DFT results

According to r2SCAN, NaAgAl2S4 (I-4) (-1% biaxial strain in the (001) plane) has an E(ε) − E(0) of 0.614 meV atom⁻¹ and an average in-plane stress (tensile positive) of -0.452 GPa.

According to PET-MAD-S 1.6 (machine-learned potential), NaHf2N3 (P-3m1) (+0.5% biaxial strain in the (0001) plane) has an E(ε) − E(0) of 0.893 meV atom⁻¹ and an average in-plane stress (tensile positive) of 2.345 GPa.

According to MACE-MPA-0 (machine-learned potential), Ca2InSbO6 (C2/m) (-0.8% biaxial strain in the (100) plane) has an E(ε) − E(0) of 1.433 meV atom⁻¹ and an average in-plane stress (tensile positive) of -2.203 GPa.

At the r2SCAN+rVV10 level, ordered In0.5Ga0.5Se0.75Te0.25 (Cm, No. 8) (+2% biaxial (100) strain at constant perpendicular cell length) shows an E(ε) − E(0) of 7.090 meV atom⁻¹ and an average in-plane stress (tensile positive) of 1.912 GPa.

At the MACE-MPA-0 (machine-learned potential) level, TaSi2C3 (P3m1) (+2% uniaxial strain along [0001], other dimensions held) shows an E(ε) − E(0) of 5.434 meV atom⁻¹ and a uniaxial stress (+ tensile, − compressive) of 7.346 GPa.

According to r2SCAN+D3(BJ), MoSTe (Cm, No. 8) (+3% strain along [010], no Poisson relaxation) has an E(ε) − E(0) of 9.661 meV atom⁻¹ and a uniaxial stress (+ tensile, − compressive) of 4.508 GPa.

According to r2SCAN+D3(BJ), Bi3SbSe2Te4 (R3m, No. 160) (-0.75% strain applied along the [1-100] axis) has an E(ε) − E(0) of 0.322 meV atom⁻¹ and a uniaxial stress (+ tensile, − compressive) of -0.423 GPa.

According to GAM, Ga5AlP2As4 (R3) (+3.6% uniaxial strain along [1-100], other dimensions held) has an E(ε) − E(0) of 10.45 meV atom⁻¹ and a uniaxial stress (+ tensile, − compressive) of 4.038 GPa.

According to PBEsol, AuTlI2 (C2/m, No. 12) (+1% strain along [001], no Poisson relaxation) has an E(ε) − E(0) of 0.245 meV atom⁻¹ and a uniaxial stress (+ tensile, − compressive) of 0.195 GPa.

According to PBEsol, 33R-SiC (+1% biaxial (11-20) strain at constant perpendicular cell length) has an E(ε) − E(0) of 3.663 meV atom⁻¹ and an average in-plane stress (tensile positive) of 5.571 GPa.

According to r2SCAN, Al2GaB2N5 (R3m, No. 160) ((0001) biaxial strain, ε = -0.75%) has an E(ε) − E(0) of 1.921 meV atom⁻¹ and an average in-plane stress (tensile positive) of -4.247 GPa.

At the PET-OMat-S (machine-learned potential) level, ordered Cd0.2Hg0.8Se0.6Te0.4 (Imm2, No. 44) ((001) biaxial strain, ε = +0.8%) shows an E(ε) − E(0) of 0.473 meV atom⁻¹ and an average in-plane stress (tensile positive) of 0.284 GPa.

At the AM05 level, ScAuO2 (R-3m) (+3% biaxial strain in the (0001) plane, other dimensions held) shows an E(ε) − E(0) of 20.21 meV atom⁻¹ and an average in-plane stress (tensile positive) of 7.390 GPa.

At the r2SCAN+D3(BJ) level, HfZnN2 (I-42d, No. 122) ((001) biaxial strain, ε = +1.6%) shows an E(ε) − E(0) of 3.103 meV atom⁻¹ and an average in-plane stress (tensile positive) of 2.290 GPa.

At the MS0 level, anatase-type TaNO ((001) biaxial strain, ε = -4.5%) shows an E(ε) − E(0) of 57.46 meV atom⁻¹ and an average in-plane stress (tensile positive) of -14.02 GPa.

At the mBEEF level, zinc-blende AlN ((001) biaxial strain, ε = -1.5%) shows an E(ε) − E(0) of 4.850 meV atom⁻¹ and an average in-plane stress (tensile positive) of -4.891 GPa.

At the PET-OMat-S (machine-learned potential) level, WAl2O6 (P-31m, No. 162) (-3.6% biaxial (0001) strain at constant perpendicular cell length) shows an E(ε) − E(0) of 48.39 meV atom⁻¹ and an average in-plane stress (tensile positive) of -24.18 GPa.

At the TM level, PbPd2Mn (Fm-3m, No. 225) ((001) biaxial strain, ε = +2.4%) (remark: doubtful) shows an E(ε) − E(0) of 2.387 meV atom⁻¹.

At the PBEsol level, Cs2MgI2Cl2 (I4/mmm) (-1.5% uniaxial strain along [100]) shows an E(ε) − E(0) of 0.616 meV atom⁻¹ and a uniaxial stress (+ tensile, − compressive) of -0.351 GPa.

At the r2SCAN level, K2NiF4-type Ca2SiO4 (+2% biaxial (100) strain at constant perpendicular cell length) shows an E(ε) − E(0) of 10.25 meV atom⁻¹ and an average in-plane stress (tensile positive) of 7.333 GPa.

According to PET-OMAD-S (machine-learned potential), Pd2MgCa2 (Immm, No. 71) (+2.4% biaxial (001) strain at constant perpendicular cell length) has an E(ε) − E(0) of 11.22 meV atom⁻¹ and an average in-plane stress (tensile positive) of 3.222 GPa.

According to r2SCAN, In2GaAsSb2 (P3m1) (+1.5% biaxial strain in the (0001) plane, other dimensions held) has an E(ε) − E(0) of 5.110 meV atom⁻¹ and an average in-plane stress (tensile positive) of 1.707 GPa.

At the PET-MAD-S 1.6 (machine-learned potential) level, MoSi2-type PdTi2 (I4/mmm, No. 139) ((110) biaxial strain, ε = -0.75%) shows an E(ε) − E(0) of 1.235 meV atom⁻¹ and an average in-plane stress (tensile positive) of -1.682 GPa.

According to r2SCAN, GaMg2PN4 (Pmn2_1, No. 31) ((001) biaxial strain, ε = +1.6%) has an E(ε) − E(0) of 6.159 meV atom⁻¹ and an average in-plane stress (tensile positive) of 5.458 GPa.

According to r2SCAN+D3(BJ), γ-GaSe (R3m, No. 160) (+1% strain applied along the [1-100] axis) has an E(ε) − E(0) of 0.717 meV atom⁻¹ and a uniaxial stress (+ tensile, − compressive) of 0.934 GPa.

At the PBEsol level, Al2In4P3Sb3 (P3m1, No. 156) (-1.6% strain applied along the [11-20] axis) shows an E(ε) − E(0) of 1.461 meV atom⁻¹ and a uniaxial stress (+ tensile, − compressive) of -1.151 GPa.

According to HSE06, ordered Sn0.25Si0.25Ge0.5 (Pm, No. 6) (+2% strain along [010], no Poisson relaxation) has an E(ε) − E(0) of 3.975 meV atom⁻¹ and a uniaxial stress (+ tensile, − compressive) of 2.506 GPa.

According to PET-OMAD-S (machine-learned potential), layered hexagonal MoMgN2 (+4.5% biaxial (10-10) strain at constant perpendicular cell length) has an E(ε) − E(0) of 67.07 meV atom⁻¹ and an average in-plane stress (tensile positive) of 22.47 GPa.

According to r2SCAN+D3(BJ)-ATM, Ti2Ge5C7 (R3m) (-1.2% biaxial strain in the (0001) plane) has an E(ε) − E(0) of 4.887 meV atom⁻¹ and an average in-plane stress (tensile positive) of -5.458 GPa.

At the PET-MAD-S 1.6 (machine-learned potential) level, ordered Si1.5Ge0.5C3 (Cm, No. 8) ((100) biaxial strain, ε = -0.75%) shows an E(ε) − E(0) of 1.841 meV atom⁻¹ and an average in-plane stress (tensile positive) of -4.012 GPa.

At the HSE06+D3(BJ) level, ZrRb2Cl6 (R-3, No. 148) ((11-20) biaxial strain, ε = +3.6%) shows an E(ε) − E(0) of 6.357 meV atom⁻¹ and an average in-plane stress (tensile positive) of 0.878 GPa.

According to MACE-MPA-0 (machine-learned potential), Sc3Cu2Zn (P4/mmm) (+0.5% uniaxial strain along [110]) has an E(ε) − E(0) of 0.154 meV atom⁻¹ and a uniaxial stress (+ tensile, − compressive) of 0.556 GPa.